Calculated properties

CoMoO5P [Imma, no. 74]
functional: r2SCAN+U
volume: 11.8 Å³/atom

Fe2CaO4 [Cmc21, no. 36], transition: Néel
functional: r2SCAN+U fit to orders
mean-field Néel temperature by the fit to orders: 1208 K
Curie-Weiss temperature by the fit to orders: -1231 K
magnon bandwidth by the fit to orders: 127 meV
magnon speed by the fit to orders: 34.3 km/s
expt.: Fe2CaO4 (Pnma): Curie-Weiss temperature = -580 K